Computed values

Task: estimate the ωB97M-V//ωB97X-D3(BJ) result for gaseous Pd(O2CH) (name: (formato)palladium).
Answer: palladium 4d content of the orbital containing the added electron in the rearranged negative ion 74 %, oxygen 2p content of the orbital containing the added electron in the rearranged negative ion 11 %, palladium 5s content of the orbital containing the added electron in the rearranged negative ion 8 %, excess-electron orbital weight outside the occupied shells of the isolated atoms (rearranged anion) 6 % and square root of the mean-square radius of the rearranged anion's excess-electron orbital 1.4 Å